Simulation summary

IrNi3Si4 (iridium nickel silicide) in R3, nickel-site manganese (Mn(Ni)), substitution level 1/12 by DFT-HSE06 => density of states within about 0.4 eV of the Fermi energy 0.209 states/eV per atom
Mg4IrZn in I4/mcm, Co substituting for Ir, 1 in 8 by TM (remark: doubtful: it includes the strain energy of another functional's geometry) => ΔE_sub 1.36 eV
CoGe (cobalt monogermanide) in Pnma, (001) surface plane, 12.1 Å thick film by DFT (LDA) => work function 4.47 eV
ScGaAl2O6 (scandium gallium aluminum oxide) in P-3m1 by revTPSS => calculated maximum gap around the Fermi energy 3.519 eV, calculated energy separation between the highest filled and lowest empty states 3.519 eV